Simulation summary

reaction Ni(Me-amd)2* → Ni(Me-amd)* + Me-amd* on Ni/Si-terminated NiSi(111) precovered with 1.3 Me-amd per nm², 1.54 nm² cell, Me-amd: N,N'-dimethylacetamidinate by rev-vdW-DF2 (remark: this method missed its lab check on clean surfaces' barriers; the surface itself rearranges) => activation barrier from the adsorbed reactant 0.54 eV, energy of the transition state relative to the gas-phase reactant -3.68 eV, energy of the transition state less that on the clean surface, both relative to the gas 0.99 eV
N₂H₄* → NH₂NH* + H* step on ruthenium(10-15) carrying 2.4 preadsorbed N,N'-dimethylacetamidinate (Me-amd) ligands per nm², 1.69 nm² cell, Me-amd: N,N'-dimethylacetamidinate by optB88-vdW//rev-vdW-DF2 (remark: the same calculation in rev-vdW-DF2 missed its lab check on clean surfaces' barriers; the barrier may be too high, as the path starts above the reactants' lowest state) => activation barrier from the adsorbed reactant 0.89 eV, reverse activation barrier from the separately adsorbed products 1.00 eV
reaction SiOCH(CH3)2* → CH3CH(CH3)O* + Si* on Si/Ti-terminated C54-TiSi2(131) (axes a < b < c) by r2SCAN+rVV10//rev-vdW-DF2 (remark: the same calculation in rev-vdW-DF2 missed its lab check) => activation barrier from the adsorbed reactant 0.18 eV
elementary step acac* → CH₃CCHC(CH₃)O* + O* on NiAl(100) (Al-terminated), acac: acetylacetonate by RPBE//rev-vdW-DF2 => activation barrier from the adsorbed reactant 0.22 eV
the reaction CoCp(CO)2* → Co(cyclo[CCHCHCHCH])(CO)2* + H* on Si-terminated CoSi2(111) precovered with 2.7 N(CH3)2 per nm², 1.49 nm² cell by optB88-vdW//rev-vdW-DF2 (remark: the same calculation in rev-vdW-DF2 missed its lab check on clean surfaces' barriers) => activation barrier from the adsorbed reactant 1.32 eV, energy of the transition state relative to the gas-phase reactant 0.00 eV, energy of the transition state less that on the clean surface, both relative to the gas 0.36 eV
scission of surface-bound (CH₃)₂NNH₂ into surface-bound N(CH₃)₂ and NH₂ on Mo(110) predosed with Cl to 8.0 atoms/nm², 1.12 nm² cell by optB88-vdW//rev-vdW-DF2 (remark: the same calculation in rev-vdW-DF2 missed its lab check on clean surfaces' barriers; the layer rearranges into a higher form than its reference, and a lower one may exist; the barrier may be too high, as the path starts above the reactants' lowest state) => activation barrier from the adsorbed reactant 0.88 eV
MoBr₃(ads) → MoBr₂(ads) + Br(ads) on Si-terminated Mo₅Si₃(110) by optB88-vdW//rev-vdW-DF2 (remark: the same calculation in rev-vdW-DF2 missed its lab check) => activation barrier from the adsorbed reactant 0.49 eV
the reaction Ta(NH2)Cp2* → Ta(NH2)(Cp)* + (Cp)* on N-terminated ε-TaN(10-11) by r2SCAN+rVV10//rev-vdW-DF2 (remark: the same calculation in rev-vdW-DF2 missed its lab check) => activation barrier from the adsorbed reactant 0.22 eV
SiHF₂* → SiHF* + F* on Rh(100) by RPBE//rev-vdW-DF2 (remark: only an estimate, as no saddle converged; a reactant or product has no intact minimum; further bonds break past the saddle) => activation barrier from the adsorbed reactant 0.15 eV
the reaction SiCl2(CH3)2* → SiCl2CH3* + CH3* on Ni(111) by RPBE//rev-vdW-DF2 (remark: only an estimate, as no saddle converged; further bonds break past the saddle; the reactant is unbound in this method, so this means little) => activation barrier from the adsorbed reactant 1.44 eV
dissociation of adsorbed cyclo[C(CH₃)(SiI₃)CHCHCHCH] into adsorbed cyclo[C(CH₃)(SiI₂)CHCHCHCH] and adsorbed I on the Si-terminated (210) surface of HfSi (cell axes ordered b < c < a) by r2SCAN+rVV10//rev-vdW-DF2 (remark: the same calculation in rev-vdW-DF2 missed its lab check; an adsorbate has partly split; the barrier may be too low, as DFT didn't follow the whole path; it probably has a faster way to split) => activation barrier from the adsorbed reactant 0.00 eV
the reaction Ir(Me-amd)(CO)2* → Ir(Me-amd)(CO)* + CO* on Ir(111) precovered with 5.6 NH per nm², 1.61 nm² cell, Me-amd: N,N'-dimethylacetamidinate by rev-vdW-DF2 (remark: this method missed its lab check on clean surfaces' barriers; the layer has a lower arrangement that the search missed; the saddle has no imaginary mode on a rigid slab; the layer rearranges into a higher form than its reference, and a lower one may exist; the search may have missed a lower arrangement of the layer) => activation barrier from the adsorbed reactant 0.52 eV, energy of the transition state relative to the gas-phase reactant -1.91 eV, energy of the transition state less that on the clean surface, both relative to the gas 1.41 eV